Computed values

With LDA, we obtain for In3AlAs2Sb2 [Fmm2, #42] an E_mix (ref. In2AsSb and Al2AsSb, both P-4m2) of 1.715 meV per atom.

Calculations on AlInAsSb [Pmm2] with r2SCAN+D3(BJ) (remark: doubtful: it includes the strain energy of another functional's geometry) yield an E_mix (ref. In2AsSb and Al2AsSb, both P-4m2) of 9.991 meV per atom.